DFT results

DFT-r2SCAN gives an O atom (bonded to 2 In and 1 Ga; 2.87 Å from the defect) at an O vacancy holding one H (charge -1; as H on metal; the missing O was bonded to 1 In and 2 Ga; nearest metals Ga at 1.5 Å, Zn at 1.6 Å, Zn at 2.3 Å, Ga at 2.5 Å and Ga at 3.0 Å) in InGaZnO₄ in the amorphous phase (remark: such values missed their lab check; a learned potential made the glass; metals trap two of the electrons, and in HSE06 such forms are almost never as stable as charge +1) a ¹⁷O quadrupolar coupling constant C_Q of 5.70 MHz and an electric field gradient asymmetry parameter of 0.58.